DFT results

- Zr4N4BrClI2 in Fmm2: rev-vdW-DF2 cell volume per atom 22.6 Å³ per atom
- Zr<sub>2</sub>ScFe<sub>2</sub>Cu in I4mm, +1.2% biaxial strain in the (110) plane: GGA-PBEsol cell volume per atom 15.9 Å³ per atom
- LaYFe2CSi2 in Cm, +2.4% uniaxial strain along [010]: HSE03 cell volume per atom 16.4 Å³ per atom
- Mn<sub>4</sub>Cu<sub>3</sub>Al in Immm: GGA-PBEsol cell volume per atom 11.2 Å³ per atom
- HfZrTa4Mo2C6 in Pm, +0.75% biaxial strain in the (010) plane: MACE-MPA-0 (machine-learned potential) cell volume per atom 12.6 Å³ per atom
- Y6OsO12 in R-3: MACE-MPA-0 (machine-learned potential) cell volume per atom 13.9 Å³ per atom
- Nb3Cr3Ge2 in R32: GGA-PBEsol cell volume per atom 14.1 Å³ per atom
- ZrV<sub>3</sub>Co<sub>4</sub>Ge<sub>4</sub> in Pm: HSE cell volume per atom 13.1 Å³ per atom
- Ag<sub>5</sub>CoSn<sub>2</sub> in R3m: HSE (remark: doubtful) cell volume per atom 18.6 Å³ per atom
- Nb<sub>2</sub>CoNi<sub>2</sub>Si<sub>4</sub> in P3m1: vdW-DF-cx cell volume per atom 14.4 Å³ per atom
- LiVRhTl in F-43m: HSE cell volume per atom 14.9 Å³ per atom
- Cd2HgSe2Te in Cm: HSE cell volume per atom 31.2 Å³ per atom